First-principles data

We ran RPBE + harmonic transition-state theory on rescaled r2SCAN geometries and vibrations on an extra O atom in amorphous Mo36Si18N46 (mean over cells, no tunneling) (remark: not checked against measurements; the glass itself settled at a saddle, which makes this unsure; a most stable site has a host atom moved to another place, and a lower one may have been missed; for H in metallic glasses such barriers are mostly above the measured ones; a learned potential made the glass; may be off by several orders of magnitude) and found that its base-10 logarithm of the diffusivity in m²/s at 25 °C is -56.3, its base-10 logarithm of the diffusivity in m²/s at 100 °C is -46.4 and its base-10 logarithm of the diffusivity in m²/s at 400 °C is -28.7.
We ran r2SCAN + harmonic transition-state theory on an additional F atom in a-Ta50Si20N30 (mean over cells, no tunneling) (remark: not checked against measurements; a most stable site has a host atom moved to another place, and a lower one may have been missed; the glass itself settled at a site, which makes this unsure; for H in metallic glasses such barriers are mostly above the measured ones; a learned potential made the glass; may be off by several orders of magnitude) and found that its base-10 logarithm of the diffusivity in m²/s at 25 °C is -49.1, its base-10 logarithm of the diffusivity in m²/s at 100 °C is -40.6 and its base-10 logarithm of the diffusivity in m²/s at 400 °C is -25.6.
We ran RPBE + harmonic transition-state theory on rescaled r2SCAN geometries and vibrations on C interstitial migration in Nb2N in #162 (at rest C takes a site of N and pushes that atom out, in the slowest direction, along [001]) (remark: not checked against measurements; the lowest interstitial has a host atom off its site, which may take a high barrier to reach; in the undisturbed crystal it would dissolve less, bind to vacancies more strongly and perhaps move faster; reaching this path from the most stable site may cost more) and found that its log10 diffusivity (m²/s, T = 100 °C) is -49.9, its log10 diffusivity (m²/s, T = 400 °C) is -30.3, its log10 diffusivity (m²/s, T = 800 °C) is -21.2, its Arrhenius activation energy E_a of diffusion at 400 °C is 3.25 eV and its base-10 logarithm of the Arrhenius prefactor for diffusion in m²/s at 400 °C is -5.9.
When O migration by the interstitial mechanism in Ti2AlN in P63/mmc (in the fastest direction, within the (001) plane) is calculated with RPBE + harmonic transition-state theory on rescaled r2SCAN geometries and vibrations (remark: not checked against measurements; one saddle of the network is mostly a move of host atoms, with an assumed prefactor), the log10 diffusivity (m²/s, T = 100 °C) is -26.0, the log10 diffusivity (m²/s, T = 400 °C) is -17.0, the log10 diffusivity (m²/s, T = 800 °C) is -12.8, the Arrhenius activation energy E_a of diffusion at 400 °C is 1.50 eV and the base-10 logarithm of the Arrhenius prefactor for diffusion in m²/s at 400 °C is -5.8.
We ran r2SCAN + harmonic transition-state theory on Cl migration by the interstitial mechanism in Nb in Im-3m (remark: not checked against measurements) and found that its log10 diffusivity (m²/s, T = 100 °C) is -21.0, its log10 diffusivity (m²/s, T = 400 °C) is -14.7, its log10 diffusivity (m²/s, T = 800 °C) is -11.7, its Arrhenius activation energy E_a of diffusion at 400 °C is 1.05 eV and its base-10 logarithm of the Arrhenius prefactor for diffusion in m²/s at 400 °C is -6.8.
When S interstitial migration in RuO2 in #136 (in the fastest direction, nearly isotropic) is calculated with PBEsol + harmonic transition-state theory on rescaled r2SCAN geometries and vibrations (remark: not checked against measurements; run without spin, though r2SCAN would give the crystal moments; a lower path may have been missed; most of the impurity would be trapped at vacancies, so a measured diffusivity would be lower), the log10 diffusivity (m²/s, T = 100 °C) is -20.5, the log10 diffusivity (m²/s, T = 400 °C) is -14.2, the log10 diffusivity (m²/s, T = 800 °C) is -11.2, the Arrhenius activation energy E_a of diffusion at 400 °C is 1.07 eV and the base-10 logarithm of the Arrhenius prefactor for diffusion in m²/s at 400 °C is -6.2.
We ran r2SCAN + harmonic transition-state theory on Br interstitial migration in Ti5Si3 in #193 (in the fastest direction, along [001]) (remark: not checked against measurements; one saddle of the network is mostly a move of host atoms, with an assumed prefactor) and found that its log10 diffusivity (m²/s, T = 100 °C) is -44.5, its log10 diffusivity (m²/s, T = 400 °C) is -27.6, its log10 diffusivity (m²/s, T = 800 °C) is -19.8, its Arrhenius activation energy E_a of diffusion at 400 °C is 2.81 eV and its base-10 logarithm of the Arrhenius prefactor for diffusion in m²/s at 400 °C is -6.6.
When F interstitial migration in Co in #194 (ferromagnetic) is calculated with RPBE + harmonic transition-state theory (remark: not checked against measurements; most of the impurity would be trapped at vacancies, so a measured diffusivity would be lower), the log10 diffusivity (m²/s, T = 100 °C) is -12.3, the log10 diffusivity (m²/s, T = 400 °C) is -9.7, the log10 diffusivity (m²/s, T = 800 °C) is -8.6, the Arrhenius activation energy E_a of diffusion at 400 °C is 0.42 eV and the base-10 logarithm of the Arrhenius prefactor for diffusion in m²/s at 400 °C is -6.6.
We ran r2SCAN+rVV10 + harmonic transition-state theory on rescaled r2SCAN geometries and vibrations on F migration by the interstitial mechanism in ZrB2 in P6/mmm (in the slowest direction, along [001]) (remark: not checked against measurements; most of the impurity would be trapped at vacancies, so a measured diffusivity would be lower) and found that its log10 diffusivity (m²/s, T = 100 °C) is -26.6, its log10 diffusivity (m²/s, T = 400 °C) is -17.1, its log10 diffusivity (m²/s, T = 800 °C) is -12.8, its Arrhenius activation energy E_a of diffusion at 400 °C is 1.57 eV and its base-10 logarithm of the Arrhenius prefactor for diffusion in m²/s at 400 °C is -5.3.
We ran r2SCAN + harmonic transition-state theory on He interstitial migration in CoSi2 in #225 (on the way He takes a site of Co and pushes that atom out) (remark: not checked against measurements; one saddle of the network is mostly a move of host atoms, with an assumed prefactor) and found that its log10 diffusivity (m²/s, T = 100 °C) is -38.7, its log10 diffusivity (m²/s, T = 400 °C) is -23.9, its log10 diffusivity (m²/s, T = 800 °C) is -17.1, its Arrhenius activation energy E_a of diffusion at 400 °C is 2.45 eV and its base-10 logarithm of the Arrhenius prefactor for diffusion in m²/s at 400 °C is -5.5.
We ran PBEsol + harmonic transition-state theory on rescaled r2SCAN geometries and vibrations on Br interstitial migration in Ta2N in #162 (in the fastest direction, within the (001) plane) (remark: not checked against measurements; the lowest interstitial has a host atom off its site, which may take a high barrier to reach; in the undisturbed crystal it would dissolve less, bind to vacancies more strongly and perhaps move faster; the small cell strains the interstitial, raising its energy; the small cell strains the saddle, raising its energy; most of the impurity would be trapped at vacancies, so a measured diffusivity would be lower; reaching this path from the most stable site may cost more) and found that its log10 diffusivity (m²/s, T = 100 °C) is -14.7, its log10 diffusivity (m²/s, T = 400 °C) is -11.5, its log10 diffusivity (m²/s, T = 800 °C) is -10.1, its Arrhenius activation energy E_a of diffusion at 400 °C is 0.53 eV and its base-10 logarithm of the Arrhenius prefactor for diffusion in m²/s at 400 °C is -7.6.
We ran r2SCAN+rVV10 + harmonic transition-state theory on rescaled r2SCAN geometries and vibrations on Ar migration by the interstitial mechanism in RhSi in Pnma (at rest Ar takes a site of Si and pushes that atom out, in the slowest direction, along [100]) (remark: not checked against measurements; the small cell strains the interstitial, raising its energy; the small cell strains the saddle, raising its energy; one saddle of the network is mostly a move of host atoms, with an assumed prefactor; a lower path may have been missed; most of the impurity would be trapped at vacancies, so a measured diffusivity would be lower) and found that its log10 diffusivity (m²/s, T = 100 °C) is -30.2, its log10 diffusivity (m²/s, T = 400 °C) is -19.5, its log10 diffusivity (m²/s, T = 800 °C) is -14.6, its Arrhenius activation energy E_a of diffusion at 400 °C is 1.77 eV and its base-10 logarithm of the Arrhenius prefactor for diffusion in m²/s at 400 °C is -6.2.
We ran r2SCAN+rVV10 + harmonic transition-state theory on rescaled r2SCAN geometries and vibrations on B interstitial migration in AuAl2 in #225 (at rest B takes a site of Au and pushes that atom out) (remark: not checked against measurements; the lowest interstitial has a host atom off its site, which may take a high barrier to reach; the barrier differs much at the rougher settings that chose the path; most of the impurity would be trapped at vacancies, so a measured diffusivity would be lower) and found that its log10 diffusivity (m²/s, T = 100 °C) is -14.6, its log10 diffusivity (m²/s, T = 400 °C) is -10.9, its log10 diffusivity (m²/s, T = 800 °C) is -9.2, its Arrhenius activation energy E_a of diffusion at 400 °C is 0.61 eV and its base-10 logarithm of the Arrhenius prefactor for diffusion in m²/s at 400 °C is -6.3.
We ran r2SCAN + harmonic transition-state theory on B interstitial migration in MoP in #187 (in the fastest direction, along [001]) (remark: not checked against measurements; most of the impurity would be trapped at vacancies, so a measured diffusivity would be lower) and found that its log10 diffusivity (m²/s, T = 100 °C) is -17.3, its log10 diffusivity (m²/s, T = 400 °C) is -12.4, its log10 diffusivity (m²/s, T = 800 °C) is -10.1, its Arrhenius activation energy E_a of diffusion at 400 °C is 0.81 eV and its base-10 logarithm of the Arrhenius prefactor for diffusion in m²/s at 400 °C is -6.3.
When Ar interstitial migration in RhAl in #221 is calculated with r2SCAN+rVV10 + harmonic transition-state theory on rescaled r2SCAN geometries and vibrations (remark: not checked against measurements; the small cell strains the interstitial, raising its energy; the small cell strains the saddle, raising its energy; a lower path may have been missed; most of the impurity would be trapped at vacancies, so a measured diffusivity would be lower), the log10 diffusivity (m²/s, T = 100 °C) is -10.4, the log10 diffusivity (m²/s, T = 400 °C) is -8.9, the log10 diffusivity (m²/s, T = 800 °C) is -8.2, the Arrhenius activation energy E_a of diffusion at 400 °C is 0.25 eV and the base-10 logarithm of the Arrhenius prefactor for diffusion in m²/s at 400 °C is -7.1.
When P interstitial migration in Ni2Si in #62 (at rest P takes a site of Si and pushes that atom out, in the fastest direction, along [010]) is calculated with r2SCAN + harmonic transition-state theory (remark: not checked against measurements; the lowest interstitial has a host atom off its site, which may take a high barrier to reach; in the undisturbed crystal it would dissolve less, bind to vacancies more strongly and perhaps move faster; the small cell strains the saddle, raising its energy; most of the impurity would be trapped at vacancies, so a measured diffusivity would be lower; reaching this path from the most stable site may cost more), the log10 diffusivity (m²/s, T = 100 °C) is -17.6, the log10 diffusivity (m²/s, T = 400 °C) is -12.5, the log10 diffusivity (m²/s, T = 800 °C) is -10.1, the Arrhenius activation energy E_a of diffusion at 400 °C is 0.86 eV and the base-10 logarithm of the Arrhenius prefactor for diffusion in m²/s at 400 °C is -6.1.